First-principles data

[r2SCAN on HSE06 geometries] monoclinic zirconia in #14, Ta replacing Zr (Ta_Zr), charge 0, spin 1/2, about C1 symmetry, nucleus: Zr with 7 O at 2.06 to 2.27 Å, 3.47 Å from the atom with the most spin (remark: hardly checked against measurements for such a metal; the isotropic part lacks core polarization; in a test radical the isotropic part was over 25% off the all-electron value): ⁹¹Zr dipolar hyperfine term T (A∥ = a_iso + 2T) = -0.72 MHz